DFT results

DFT-PBEsol predicts that the (11-20) surface of CuPt-ordered GaAlAs2 (space group R3m) (4.0 Å film) has an electron affinity of 3.78 eV.

DFT-PBEsol predicts that the (11-20) surface plane of MoHfN₂ (space group P-6m2, #187) (slab thickness = 4.5 Å) has a mean distance to the nearest neighbour of 2.032 Å, a distance between the film's outermost nuclei of 2.993 Å and a shortest distance between two atoms of 2.005 Å.

DFT-PBEsol gives substitutional S on the F site (SF) in CaF₂ (space group Fm-3m, #225) (site fraction 1/16) a lattice constant a of 5.520 Å, a mean distance from the doped site to its 4 nearest neighbours of 2.554 Å and a change in volume per atom of 6.843 %.

DFT-PBE predicts that substitutional Te on the Sb site (TeSb) (4-fold site) in clinocervantite (SbO₂) (site fraction 1/12) (remark: doubtful: it includes the strain energy of another functional's geometry) has a substitution energy of 1.94 eV.

DFT-PBE gives the (11-20) surface plane of ordered Ga₀.₈Al₀.₂Sb (space group R3m, #160) (slab thickness = 8.8 Å) an electron affinity of 3.98 eV.

DFT-PBEsol predicts that the (001) surface plane of SnOS (space group P2₁3, #198) (slab thickness = 8.6 Å) has a surface energy of 0.65 J/m².

PBE+U gives V₂BiLuO₈ (space group I-4, #82) an electron effective mass of 2.71 electron masses.

LAK predicts that a neutral Li vacancy (14-fold site) in Li2Ga (space group Cmcm) (36-atom cell) has a density of states within about 0.4 eV of the Fermi level of 0.240 states/eV per atom.

DFT-PBE predicts that MgO (space group F-43m, #216) has a density of 2.737 g/cm³, a mean distance to the nearest neighbour of 1.995 Å and a mean distance from Mg to its 4 nearest neighbours of 1.995 Å. In experiments on MgO (magnesia, Fm-3m), the density is 3.58 g/cm³.

DFT-PBEsol gives the (100) surface plane of GaSb (space group I-4m2, #119) (slab thickness = 10.9 Å) (remark: doubtful) a density of states within about 0.2 eV of the Fermi level of 0.370 states/eV per atom.

MACE-MPA-0 (machine-learned potential) predicts that Nb₃S₂O₂ (space group Pm, #6) has a formation energy of -1.51 eV per atom.

PBEsol+D3(BJ) gives a neutral P-site vacancy (VP) (site 2 of 4) in Al₇P₄As₃ (space group R3m, #160) (supercell of 42 atoms) (remark: doubtful) a net spin moment of the cell of 0.333 μB and a largest spin moment on one atom of 0.026 μB.

DFT-PBE gives the (010) surface plane of W₃Nb (space group Cmmm, #65) (slab thickness = 4.5 Å) (remark: doubtful: it includes the strain energy of another functional's geometry) a surface energy of 2.94 J/m².

DFT-PBE predicts that neutral Zr on the Co site (ZrCo) in half-Heusler BiCoZr (supercell of 24 atoms) (remark: doubtful) has a net spin moment of the cell of 3.076 μB.

rev-vdW-DF2 predicts that a 2D form of ordered GeS₀.₅Se₀.₅ (space group P2₁/m, #11) (3-layer) has a mean distance to the nearest neighbour of 2.486 Å, a height between the outermost atoms of 13.38 Å and a mean spacing of the layers of 5.377 Å.

DFT-PBEsol gives the (11-20) surface plane of VMnC₂ (space group P-6m2, #187) (slab thickness = 6.7 Å) (remark: doubtful) a mean distance to the nearest neighbour of 1.929 Å, a distance between the film's outermost nuclei of 5.331 Å and a shortest distance between two atoms of 1.837 Å.